When an F atom (bonded to C, and to Hf of the surface) of intact adsorbed hexafluoroacetylacetone (enol) on surface-fluorinated monoclinic HfO2(001) bearing 7.6 bridging fluorine atoms per square nanometer (coverage 0.95 × 10¹⁴ cm⁻²) is calculated with HSE06 ΔSCF on r2SCAN+rVV10 geometries (remark: not checked against measurements; one of several forms of this termination; the surface is metastable, as it has a lower form; at best metastable, as a reacted form is lower), the F 1s chemical shift relative to F bonded to C in gas-phase Hhfac, mean over 3 alike atoms is -0.49 eV.
We ran PBEsol ΔSCF on r2SCAN+rVV10 geometries on an F atom (bonded to 3 La of the surface; F-surface La 2.36 to 2.98 Å) of reacted XeF2 (split into Xe (on La) and 2 × F (on La)) on clean h-La2O3(0001) surface (coverage 0.83 × 10¹⁴ cm⁻²) (remark: not checked against measurements; other products may be lower; a little less sure, as it converged slowly) and found that its F 1s binding energy shift relative to F bonded to Xe in gas-phase XeF2 is -3.22 eV.
When an F atom (bonded to Zr of the surface) of reacted ClF3 (split into ClF (on O and Zr) and 2 × F (on Zr)) on pristine monoclinic ZrO2(-111) (coverage 0.75 × 10¹⁴ cm⁻²) is calculated with HSE06 ΔSCF on r2SCAN+rVV10 geometries (remark: not checked against measurements; other products may be lower), the F 1s BE shift from the 3-atom average of F bonded to Cl in gas-phase ClF3 is -4.45 eV.